DFT results

When GeLa<sub>2</sub>P<sub>3</sub>Rh<sub>4</sub> (No. 115) is calculated with r²SCAN, the average atomic basin volume of lanthanum from Bader analysis is 19.7 Å^3, the average atomic basin volume of rhodium from Bader analysis is 17.5 Å^3, the average atomic basin volume of germanium from Bader analysis is 14.6 Å^3 and the average atomic basin volume of phosphorus from Bader analysis is 16.4 Å^3.
When Ge<sub>3</sub>O<sub>9</sub>Sb<sub>2</sub> (No. 176) is calculated with r2SCAN+rVV10, the average atomic basin volume of germanium from Bader analysis is 7.9 Å^3, the average atomic basin volume of antimony from Bader analysis is 18.7 Å^3 and the average atomic basin volume of oxygen from Bader analysis is 15.8 Å^3.
When InMg<sub>4</sub>Sc<sub>3</sub> (No. 71) is calculated with r²SCAN, the average atomic basin volume of scandium from Bader analysis is 17.5 Å^3, the average atomic basin volume of magnesium from Bader analysis is 21.7 Å^3 and the average atomic basin volume of indium from Bader analysis is 42.9 Å^3.
When Ga<sub>3</sub>NiSc<sub>6</sub> (No. 11) is calculated with r²SCAN, the average atomic basin volume of scandium from Bader analysis is 13.0 Å^3, the average atomic basin volume of nickel from Bader analysis is 29.1 Å^3 and the average atomic basin volume of gallium from Bader analysis is 29.2 Å^3.
When Ti3NiZn2 (P4/mmm) is calculated with r²SCAN, the average atomic basin volume of titanium from Bader analysis is 11.4 Å^3, the average atomic basin volume of nickel from Bader analysis is 17.3 Å^3 and the average atomic basin volume of zinc from Bader analysis is 18.6 Å^3.
When C<sub>2</sub>CoYb (No. 38) is calculated with r²SCAN, the average atomic basin volume of ytterbium from Bader analysis is 13.4 Å^3, the average atomic basin volume of cobalt from Bader analysis is 12.2 Å^3 and the average atomic basin volume of carbon from Bader analysis is 10.6 Å^3.
We ran r²SCAN on LaMg11Cu (C2/m) and found that its average atomic basin volume of lanthanum from Bader analysis is 29.6 Å^3, its average atomic basin volume of magnesium from Bader analysis is 15.6 Å^3 and its average atomic basin volume of copper from Bader analysis is 61.3 Å^3.
We ran r²SCAN on Ag<sub>2</sub>In (No. 63) and found that its average atomic basin volume of silver from Bader analysis is 18.7 Å^3 and its average atomic basin volume of indium from Bader analysis is 19.4 Å^3.
We ran r2SCAN+rVV10 on Br<sub>5</sub>CaCsRb<sub>2</sub> (No. 71) and found that its average atomic basin volume of cesium from Bader analysis is 42.5 Å^3, its average atomic basin volume of rubidium from Bader analysis is 29.3 Å^3, its average atomic basin volume of calcium from Bader analysis is 13.1 Å^3 and its average atomic basin volume of bromine from Bader analysis is 43.9 Å^3.
When EuInPt<sub>4</sub> (No. 216) is calculated with r²SCAN, the average atomic basin volume of europium from Bader analysis is 16.8 Å^3, the average atomic basin volume of platinum from Bader analysis is 19.1 Å^3 and the average atomic basin volume of indium from Bader analysis is 18.1 Å^3.
When Hf<sub>2</sub>PtV<sub>3</sub> (No. 166) is calculated with r²SCAN, the average atomic basin volume of hafnium from Bader analysis is 15.1 Å^3, the average atomic basin volume of vanadium from Bader analysis is 14.2 Å^3 and the average atomic basin volume of platinum from Bader analysis is 24.8 Å^3.
We ran r²SCAN on Sr3Pt2Sn3 (Cmcm) and found that its average atomic basin volume of strontium from Bader analysis is 20.3 Å^3, its average atomic basin volume of platinum from Bader analysis is 31.3 Å^3 and its average atomic basin volume of tin from Bader analysis is 31.7 Å^3.
We ran r2SCAN+rVV10 on C<sub>17</sub>H<sub>16</sub>O (No. 4) and found that its average atomic basin volume of carbon from Bader analysis is 10.1 Å^3, its average atomic basin volume of hydrogen from Bader analysis is 6.4 Å^3 and its average atomic basin volume of oxygen from Bader analysis is 14.0 Å^3.
When InS<sub>12</sub>V<sub>9</sub> (No. 148) is calculated with r²SCAN, the average atomic basin volume of indium from Bader analysis is 31.3 Å^3, the average atomic basin volume of vanadium from Bader analysis is 9.7 Å^3 and the average atomic basin volume of sulfur from Bader analysis is 22.5 Å^3.
When AgC<sub>2</sub>NiO<sub>6</sub> (No. 15) is calculated with r2SCAN+U, the average atomic basin volume of silver from Bader analysis is 15.1 Å^3, the average atomic basin volume of nickel from Bader analysis is 9.8 Å^3, the average atomic basin volume of carbon from Bader analysis is 3.0 Å^3 and the average atomic basin volume of oxygen from Bader analysis is 12.4 Å^3.
We ran r²SCAN on Co<sub>2</sub>Hf<sub>2</sub>Ir (No. 127) and found that its average atomic basin volume of hafnium from Bader analysis is 12.6 Å^3, its average atomic basin volume of cobalt from Bader analysis is 14.1 Å^3 and its average atomic basin volume of iridium from Bader analysis is 22.3 Å^3.
We ran r²SCAN on Au<sub>3</sub>Rh<sub>2</sub>Zr<sub>3</sub> (No. 189) and found that its average atomic basin volume of zirconium from Bader analysis is 13.3 Å^3, its average atomic basin volume of rhodium from Bader analysis is 19.6 Å^3 and its average atomic basin volume of gold from Bader analysis is 22.8 Å^3.
When CuPd<sub>14</sub>Rh (No. 38) is calculated with r²SCAN, the average atomic basin volume of rhodium from Bader analysis is 15.0 Å^3, the average atomic basin volume of palladium from Bader analysis is 15.0 Å^3 and the average atomic basin volume of copper from Bader analysis is 11.3 Å^3.
When CoZn4 (I4/m) is calculated with r²SCAN, the average atomic basin volume of cobalt from Bader analysis is 13.2 Å^3 and the average atomic basin volume of zinc from Bader analysis is 12.9 Å^3.
We ran r2SCAN+rVV10 on Br<sub>4</sub>GaInTl<sub>2</sub> (No. 10) and found that its average atomic basin volume of thallium from Bader analysis is 32.7 Å^3, its average atomic basin volume of indium from Bader analysis is 30.5 Å^3, its average atomic basin volume of gallium from Bader analysis is 25.3 Å^3 and its average atomic basin volume of bromine from Bader analysis is 38.2 Å^3.
When V5W2Cr2 (P-1) is calculated with r²SCAN, the average atomic basin volume of vanadium from Bader analysis is 11.9 Å^3, the average atomic basin volume of tungsten from Bader analysis is 18.3 Å^3 and the average atomic basin volume of chromium from Bader analysis is 13.6 Å^3.
When Cr<sub>4</sub>GaV<sub>5</sub> (No. 123) is calculated with r²SCAN, the average atomic basin volume of vanadium from Bader analysis is 11.6 Å^3, the average atomic basin volume of chromium from Bader analysis is 14.0 Å^3 and the average atomic basin volume of gallium from Bader analysis is 16.5 Å^3.
We ran r²SCAN on FeP<sub>6</sub>Pd (No. 12) and found that its average atomic basin volume of iron from Bader analysis is 10.3 Å^3, its average atomic basin volume of palladium from Bader analysis is 15.8 Å^3 and its average atomic basin volume of phosphorus from Bader analysis is 16.2 Å^3.
We ran r2SCAN+U+rVV10 on NaTlMnBr4 (P21/m) and found that its average atomic basin volume of sodium from Bader analysis is 10.4 Å^3, its average atomic basin volume of thallium from Bader analysis is 32.1 Å^3, its average atomic basin volume of manganese from Bader analysis is 14.2 Å^3 and its average atomic basin volume of bromine from Bader analysis is 39.9 Å^3.
When BiO<sub>4</sub>Rb<sub>2</sub>Tl (No. 82) is calculated with r²SCAN, the average atomic basin volume of rubidium from Bader analysis is 26.8 Å^3, the average atomic basin volume of thallium from Bader analysis is 21.8 Å^3, the average atomic basin volume of bismuth from Bader analysis is 23.1 Å^3 and the average atomic basin volume of oxygen from Bader analysis is 18.5 Å^3.
When CuLa<sub>2</sub>Ru<sub>2</sub> (No. 15) is calculated with r²SCAN, the average atomic basin volume of lanthanum from Bader analysis is 21.9 Å^3, the average atomic basin volume of ruthenium from Bader analysis is 22.1 Å^3 and the average atomic basin volume of copper from Bader analysis is 17.9 Å^3.
When As<sub>2</sub>Si<sub>2</sub>Zr<sub>5</sub> (No. 64) is calculated with r²SCAN, the average atomic basin volume of zirconium from Bader analysis is 15.3 Å^3, the average atomic basin volume of silicon from Bader analysis is 21.9 Å^3 and the average atomic basin volume of arsenic from Bader analysis is 25.8 Å^3.
We ran r2SCAN+rVV10 on AgBa<sub>2</sub>Bi<sub>3</sub> (No. 25) and found that its average atomic basin volume of barium from Bader analysis is 30.9 Å^3, its average atomic basin volume of silver from Bader analysis is 30.3 Å^3 and its average atomic basin volume of bismuth from Bader analysis is 42.5 Å^3.
We ran r2SCAN+rVV10 on C<sub>15</sub>H<sub>17</sub>NO<sub>4</sub> (No. 4) and found that its average atomic basin volume of carbon from Bader analysis is 8.7 Å^3, its average atomic basin volume of hydrogen from Bader analysis is 6.3 Å^3, its average atomic basin volume of oxygen from Bader analysis is 16.4 Å^3 and its average atomic basin volume of nitrogen from Bader analysis is 10.3 Å^3.
When O<sub>15</sub>Pb<sub>4</sub>SSi<sub>3</sub>Zn<sub>2</sub> (No. 4) is calculated with r²SCAN, the average atomic basin volume of lead from Bader analysis is 22.6 Å^3, the average atomic basin volume of zinc from Bader analysis is 11.0 Å^3, the average atomic basin volume of silicon from Bader analysis is 2.8 Å^3, the average atomic basin volume of sulfur from Bader analysis is 3.5 Å^3 and the average atomic basin volume of oxygen from Bader analysis is 15.6 Å^3.
We ran r²SCAN on CrIr<sub>6</sub>W (No. 123) and found that its average atomic basin volume of tungsten from Bader analysis is 11.8 Å^3, its average atomic basin volume of chromium from Bader analysis is 9.0 Å^3 and its average atomic basin volume of iridium from Bader analysis is 15.5 Å^3.
We ran r²SCAN on Ho3Pt4 (R-3) and found that its average atomic basin volume of holmium from Bader analysis is 14.6 Å^3 and its average atomic basin volume of platinum from Bader analysis is 24.0 Å^3.